Compound, Symmetry, Case, Theory, Remark, Result
bare Co(0001) surface, -, "C atom (in C2H6Al; bonded to 3 H and Al; C-Al 1.95 Å) of the adsorbed product of the step AlHMe2 → AlMe2* + H*, surface concentration Γ = 1.19 nm⁻²", r2SCAN ΔSCF on r2SCAN+rVV10 geometries, not checked against measurements; the product may have lower forms, "core-level C 1s binding-energy shift (relative to C bonded to 3 H and Al in gaseous AlHMe2, after adding the adsorbate-free surface's work function) -1.44 eV; initial-state part of the C 1s shift (relative to C bonded to 3 H and Al in gaseous AlHMe2, after adding the adsorbate-free surface's work function) 0.60 eV; final-state (screening) part of the C 1s shift (relative to C bonded to 3 H and Al in gaseous AlHMe2, after adding the adsorbate-free surface's work function) -2.04 eV"
Ga-Zn-O in the amorphous phase (Ga:Zn at. ratio 5:1), -, "Ga atom (neighbours O at 1.81, 1.86, 1.94 and 2.18 Å; H at 1.68 Å; nearest metal Ga at 2.95 Å; 1.68 Å from the defect) at an O vacancy holding two H (charge +2; as one H on metal and a hydroxyl; the missing O was bonded to 3 Ga; nearest metals Ga at 1.9 Å, Ga at 2.0 Å, Ga at 2.1 Å, Zn at 3.0 Å and Ga at 3.1 Å)", LAK ΔSCF on r2SCAN geometries, "not checked against measurements; a learned potential made the glass; without the cell's charged background, about 0.2 eV higher per unit of positive charge", "Ga 2p chemical shift in binding energy, referenced to the average of all Ga sites in the defect-free film 0.33 eV"
a-In-Ga-Zn-O (In:Ga:Zn = 3:2:1) containing an H_i defect, -, "structure 1, 174 atoms per cell", DFT-HSE06, "a learned potential made the glass; the activation energy is too high, to judge by measurements", "long-range migration barrier from the lowest-energy site, charge state +1 1.21 eV"
diamond cubic Si, Fd3̄m, "substitutional silver impurity, charge +1, spin 1, about Cs symmetry, nucleus: Ag with 4 Si at 2.47 to 2.54 Å, part of the defect, 2.49 Å from the atom with the most spin", DFT-HSE06, the ground state is unsure, spin-up minus spin-down electron count in the atom's Voronoi cell 0.305 electrons; s-orbital spin population in the atom's PAW sphere -0.003 electrons; p contribution to the site's PAW-sphere spin magnetisation 0.057 electrons; d-orbital spin population in the atom's PAW sphere 0.038 electrons
ordered Hf₀.₅Zr₀.₅O₂, Cmmm, "silver atom occupying a zirconium lattice site, Δμi = 0 for all elements, relative to the elemental phases", DFT-HSE06, a hybrid suits this metal reservoir poorly; not checked against measurements, defect formation energy at the valence band maximum (q = -3) 18.93 eV
"Cu thermal ALD on the Cu(111) surface with sequential Cu(dmap)2, O₂ and H₂ pulses", -, "doses: 10 Pa for 2 s then 100 Pa for 10 s then 100 Pa for 10 s, with 5 s purges, dmap: 1-dimethylamino-2-propoxide", a mean-field microkinetic model on r2SCAN+rVV10//rev-vdW-DF2 (worse than guessing on published processes), "this model missed its lab check; deposition by the precursor itself is probably false at low temperatures; the precursor already loosens a ligand as it lands; the model has no sink for the precursor's carbon, so any that stays limits growth; saturation is unsure, as dense layers rebuild the surface; unlimited, CVD-like growth from an endless supply of gas", net Cu GPC at 200 °C 5500 atoms/nm²; net Cu GPC at 300 °C 82000 atoms/nm²
SiO2 on Si3N4, -, N atom (bonded to 3 Si at 1.72 to 1.79 Å; 3.2 Å from the defect's centre; 0.9 Å into the amorphous SiO2 from the interface) at an N vacancy with added Cl (charge +2; 1.9 Å into the amorphous SiO2 from the interface) in a stack, r2SCAN ΔSCF on HSE06 geometries, atoms' shifts narrowly missed their lab check; one small model of the interface; atoms move off their sites, change in the same atom's N 1s binding energy on introducing the defect 1.83 eV
gaseous Mg(OH)(hfac), -, name: (hexafluoroacetylacetonato)(hydroxo)magnesium, binary-encounter-Bethe (BEB) theory on Hartree-Fock orbitals with an ωB97M-V threshold, this method missed its lab check, maximum total ionisation cross section by electron impact 18.3 Å²
c-In₂O₃, -, "technetium atom occupying an indium lattice site, In sublattice position coordinated by 6 O atoms, mean separation 2.19 Å, total spin magnetization 2 μB (charge state +2), 3 μB (charge state +1), metastable state of the +1 defect", HISS + one-dimensional multiphonon theory with HSE06 coupling, "other routes probably dominate; such values missed their lab check badly, and real capture can be far faster", direct MPE electron capture cross section at 300 K (initial charge +2) 4.4e-18 cm²
reaction chd* → cyclo[CH2CHCHCHCHCH]* + H* on Ru(0001) precovered with 0.6 cymene per nm², -, "1.59 nm² cell, chd: 1,3-cyclohexadiene, cymene: p-cymene", harmonic transition-state theory on rev-vdW-DF2, "this method missed its lab check on clean surfaces' barriers; any barrier to entering the layer is left out; may be too fast, as any rise to the separated fragments isn't counted", "log10(reaction probability per collision from the gas) at 300 °C, site blocking by the layer ignored 0.0"
gas-phase proton-transfer reaction SiCl(CH₃)(OH)₂ + H₂O → SiCl(OH)₃ + CH₄, -, -, transition-state theory with Eckart tunneling on ωB97M-V//ωB97X-D3(BJ), this method missed its lab check on rates; a lower saddle may exist, log10 of the fraction of collisions leading to reaction at 100 °C (high-pressure limit) -27.6; log10 of the fraction of collisions leading to reaction at 200 °C (high-pressure limit) -23.1; log10 of the fraction of collisions leading to reaction at 300 °C (high-pressure limit) -20.1; log10 of the fraction of collisions leading to reaction at 400 °C (high-pressure limit) -18.0
antiferrodistortive SrTiO₃, -, "cobalt atom occupying a titanium lattice site, charge -1, spin 2, about C1 symmetry, nucleus: Ti with 6 O at 1.88 to 2.05 Å, 3.89 Å from the atom with the most spin", DD-PBE0 on HSE06 geometries, the ground state is unsure; some of the distortion may be the host's own, spin-up minus spin-down electron count in the atom's Voronoi cell 0.012 electrons
a parallel bilayer of MgBr2 midway between AbC AbC and AbC BcA stacking, -, "sites lettered from the bottom, anions in capitals", DFT (LDA), not checked against measurements, stacking energy relative to AbC AbC 11.07 meV per unit cell; interlayer spacing d (between the facing atomic planes) 3.260 Å
CH2CCHCHCHCCH adsorbed on Rh(100), -, -, detailed balance with unit sticking on optB88-vdW//rev-vdW-DF2, the same calculation in rev-vdW-DF2 missed its lab check on binding energies, log10 of the rate constant for desorption in s⁻¹ at 200 °C -44.7; log10 of the rate constant for desorption in s⁻¹ at 300 °C -33.1; log10 of the rate constant for desorption in s⁻¹ at 400 °C -25.0
In-Ga-O in the amorphous phase (In:Ga at. ratio 1:2), -, "O atom (bonded to 2 In and 1 Ga; 2.94 Å from the defect) at an O vacancy (charge 0; the missing O was bonded to 1 In and 2 Ga; nearest metals Ga at 1.2 Å, In at 2.2 Å, Ga at 2.6 Å, Ga at 2.8 Å and Ga at 3.5 Å)", DFT-r2SCAN, not checked against measurements; a learned potential made the glass; with the core hole its sign may differ, "O 1s binding energy shift without final-state effects, relative to the O average in the defect-free film -0.60 eV; ΔEB(O 1s, initial state) with respect to the same site in the defect-free cell 0.08 eV"
Si2 W1, I4/mmm, "interstitial helium (Heᵢ) diffusion, fast-diffusion direction, parallel to the (001) plane", RPBE + harmonic transition-state theory on rescaled r2SCAN geometries and vibrations, "not checked against measurements; most of the impurity would be trapped at vacancies, so a measured diffusivity would be lower", log10 of the diffusion coefficient in m²/s at 100 °C -13.9; log10 of the diffusion coefficient in m²/s at 400 °C -10.3; log10 of the diffusion coefficient in m²/s at 800 °C -8.6; diffusion activation energy Q (from the slope of the Arrhenius plot at 400 °C) 0.60 eV; common logarithm of the diffusion frequency factor D₀ in m²/s at 400 °C -5.8
monoclinic HfO2, P21/c, "N on O's site next to N on O's site, on the O site with 3 Hf neighbours at a mean 2.08 Å and the O site with 3 Hf neighbours at a mean 2.08 Å, net spin 2 μB at charge +2 and 1 μB at charge +1", DD-r2SCAN, "the spin is unsure; the host also self-traps holes; such barriers missed their lab check, and real ones can be far lower", "classical h⁺ capture barrier (CCD curve crossing, q_initial = +1) 0.55 eV; Marcus barrier height for hole trapping at the defect with charge +1 0.55 eV"
"dissociation of adsorbed CH₃CH into adsorbed CH₃ and CH on the (101) surface of θ-CuAl₂, Al/Cu-terminated", -, -, rev-vdW-DF2, this method missed its lab check; the surface itself rearranges, forward activation barrier from the adsorbed reactant 1.61 eV
In-Ga-O in the amorphous phase (In:Ga at. ratio 1:1), -, "O atom (neighbours Ga at 1.92 Å (which has 5 O), In at 2.11 Å (5 O), In at 2.23 Å (6 O), In at 2.40 Å (4 O); 2.73 Å from the defect) at an O vacancy (charge 0; the missing O was bonded to 2 In and 1 Ga; nearest metals Ga at 1.6 Å, In at 2.0 Å, In at 2.3 Å, In at 3.6 Å and In at 3.7 Å)", HSE06 on r2SCAN geometries, such values missed their lab check; a learned potential made the glass, ¹⁷O C_Q -2.29 MHz; asymmetry parameter of the nuclear quadrupole interaction 0.26
gaseous CoCp(CO)(N2), -, name: carbonyl(cyclopentadienyl)(dinitrogen)cobalt, binary-encounter-Bethe (BEB) theory on G0W0 levels//ωB97X-D3(BJ), not checked against measurements; a ground state's spin is unsure, Maxwellian EII rate coefficient at kT_e = 2 eV 9.9e-16 m³/s; Maxwellian EII rate coefficient at kT_e = 3 eV 5.6e-15 m³/s; Maxwellian EII rate coefficient at kT_e = 5 eV 3e-14 m³/s; Maxwellian EII rate coefficient at kT_e = 10 eV 1.4e-13 m³/s
amorphous In-Ga-Zn oxide (In:Ga:Zn = 2:1:1), -, "O atom (neighbours Zn at 1.90 Å (which has 4 O), Zn at 1.96 Å (4 O), Zn at 1.97 Å (3 O), In at 2.19 Å (6 O); H at 2.14 Å; 2.02 Å from the defect) at an O vacancy with one H 3.1 Å away (charge -1; as H on metal; the missing O was bonded to 1 Ga and 2 Zn; the metals nearest to the vacant site are Zn at 1.6 Å, Ga at 1.6 Å, Zn at 2.2 Å, Zn at 2.6 Å and In at 3.3 Å)", DFT-r2SCAN, "such values missed their lab check; a learned potential made the glass; the structure isn't a minimum in HSE06; it may ionize in a larger cell; metals trap two of the electrons, and in HSE06 such forms are almost never as stable as charge +1", ¹⁷O C_Q 2.78 MHz; asymmetry parameter of the nuclear quadrupole interaction 0.71
α-cristobalite SiO2(101) with 4.9 single silanols per nm², -, "band of the antisymmetric Al-Cl stretch of Cl bonded to Al (mixed with the Al-O stretch of OH bonded to Al and Si; one mode per cell) at the reacting site after the step O-SiMe3* + AlCl3 → O-AlCl2* + SiMe3Cl (earlier: SiMe3(NMe2) binds at O-H and loses NMe2 as HNMe2), 1.6 nm² cell", DFT-PBEsol, "not checked against measurements; the product may have lower forms; less sure, as it couples to atoms that were held; rough, from few k-points", in-plane IR intensity per cell (x + y) 130 km/mol
Cu on the Mo site at the tetragonal MoSi₂(110)/Ti(0001) coincidence interface, -, "Γ = 1/0.71 atoms/nm², 4:9 interface supercell, twisted by 0.1°, Ti lattice strained 2.8% and 2.5%", DFT-r2SCAN, "not checked against measurements; an idealized interface, with no sites tried inside the Ti", "segregation energy at the most stable site, relative to a substitutional site in bulk MoSi₂ (negative = favorable segregation) -2.61 eV"
the gas-phase protolysis Rh(MeCp)(chd) + HBr → Rh(chd)Br + MeCpH, -, "MeCpH: 1-methylcyclopentadiene, chd: 1,3-cyclohexadiene", PBE0-D3(BJ)//ωB97X-D3(BJ), the same calculation in ωB97M-V missed its lab check on transition metals' reaction enthalpies, ΔHr(T = 298 K) 65.7 kJ/mol
polar orthorhombic (Pca21) Hf0.5Zr0.5O2 with uncompensated vacancies on 3.12% of the O sites, -, "(111) film at 0% biaxial strain, one quasi-random Hf16Zr16O62 cell, uniform polarization reversal with the polar and spacer layers swapping roles", DFT-r2SCAN, the same calculation in r2SCAN+rVV10 missed its lab check; real films switch at far lower fields, "intrinsic coercive field for forward switching, from the steepest slope of the energy path 14.7 MV/cm; intrinsic Ec from the steepest slope of the path (backward) 11.1 MV/cm"
monoclinic ZrO2, P21/c, "C on O's site next to Si on Zr's site, charge +1, spin 1/2, on the O site with 4 Zr at a mean 2.21 Å, about C1 symmetry, nucleus: O with 3 Zr at 2.06 to 2.18 Å, 2.86 Å from the atom with the most spin", PBEsol on HSE06 geometries, this charge is never the stable one, isotropic ¹⁷O hyperfine constant A_iso -6.02 MHz; anisotropic ¹⁷O hyperfine coupling constant b (A∥ = a + 2b) -1.55 MHz; CQ(¹⁷O) 0.86 MHz; spin-up minus spin-down electron count in the atom's Voronoi cell 0.012 electrons
the product complex of the gas-phase protolysis Ru(dmpd)2 + HI → Ru(dmpd)I + Hdmpd, -, "singlet; Hdmpd: 2,4-dimethyl-1,3-pentadiene, dmpd: 2,4-dimethylpentadienyl", PW6B95-D3(BJ)//ωB97X-D3(BJ), not checked against measurements, enthalpy change from the free reactants at 298 K -99.1 kJ/mol
amorphous In-Ga oxide (In:Ga = 1:5), -, "O atom (bonded to 3 Ga; 3.15 Å from the defect) at an O vacancy (charge +2; the missing O was bonded to 1 In and 2 Ga; nearest metals In at 2.3 Å, Ga at 2.5 Å, Ga at 2.9 Å, Ga at 3.1 Å and Ga at 3.3 Å)", DFT-r2SCAN, such values missed their lab check; a learned potential made the glass; includes a lasting rearrangement of the glass, ¹⁷O C_Q 6.07 MHz; asymmetry parameter of the nuclear quadrupole interaction 0.14
"Se-substituted In₂O₃ (Ia-3, 3.12% of In atoms replaced, dopant density 9.5×10²⁰ cm⁻³)", -, "periodic supercell, dopant charge state q = 0, site next to 6 O, undoped r2SCAN cell parameters, site point group 1, SOC not included", DFT-r2SCAN, "not checked against measurements; another form is close in energy, and other methods may prefer it", "scattering potential of the dopant for conduction electrons (product of cell volume and r.m.s. matrix element, wave vector change 0.62 Å⁻¹, 1.21 eV from the band edge) 100 eV Å³"
amorphous Ga-Zn oxide (Ga:Zn = 1:1), -, "O atom (bonded to 3 Ga; 2.57 Å from the defect) at interstitial H (charge -1; as H on metal; nearest metals Ga at 1.5 Å, Zn at 2.1 Å, Ga at 2.7 Å, Zn at 2.9 Å and Ga at 3.1 Å)", DFT-r2SCAN, "not checked against measurements; a learned potential made the glass; usually not the lowest form at this charge; without the cell's charged background, about 0.2 eV higher per unit of positive charge; with the core hole its sign may differ", "O 1s binding energy shift without final-state effects, relative to the O average in the defect-free film 0.10 eV; ΔEB(O 1s, initial state) with respect to the same site in the defect-free cell -0.73 eV"
a shorted capacitor of polar (Pca21) HfO2 (001) between W(110) electrodes, -, "8 cation planes thick, bcc W strained to fit the film, abrupt single-domain model, polarization counted from cubic fluorite, with 1 O removed for each outermost cation at its top interface, at the top electrode", PBEsol on r2SCAN+rVV10 geometries, the same calculation in r2SCAN+rVV10 missed its lab check; includes any change in the interface's bonding, n-type SBH difference between polarization states (away from minus toward the electrode) 0.86 eV
amorphous phase of In-Ga-Zn-O with 2:3:1 cation stoichiometry, -, "O atom (neighbours Ga at 1.81 Å (which has 3 O), Ga at 2.08 Å (5 O), In at 2.12 Å (5 O); 2.86 Å from the defect) at an O vacancy with one H 2.3 Å away (charge 0; as H on metal; the missing O was bonded to 2 In and 1 Ga; the metals nearest to the vacant site are Ga at 1.6 Å, In at 1.9 Å, In at 3.3 Å, In at 3.4 Å and Ga at 3.6 Å)", DFT-r2SCAN, not checked against measurements; a learned potential made the glass; this form is never the stable one in HSE06, one-third of the trace of the ¹⁷O hyperfine tensor -50.2 MHz; ¹⁷O HFC tensor principal value of least magnitude -32.4 MHz; ¹⁷O HFC tensor principal value of intermediate magnitude -33.0 MHz; ¹⁷O hyperfine coupling Azz (largest-magnitude principal value) -85.2 MHz